DFT results

| Compound | Space group | Case | Functional | Remark | Energy per atom relative to the bulk crystal at 0 K (excess atoms referenced to Al metal) [eV per atom] | Excess energy per unit nominal surface area at 0 K with metallic aluminum as the reference for surplus atoms [J m⁻²] |
|---|---|---|---|---|---|---|
| AuAl2 | Fm-3m | free-standing 0.5 nm thick (100) film, 3 atomic layers, both faces Al-terminated | r²SCAN | not checked against measurements | 0.716 | 1.59 |
| cubic triniobium aluminide | Pm-3n | freestanding 0.72 nm thick membrane with (100) surface orientation, made, 5 atomic layers, both faces Al/Nb-terminated | r²SCAN | not checked against measurements; magnetic here, unlike the bulk, perhaps spuriously | 0.606 | 1.97 |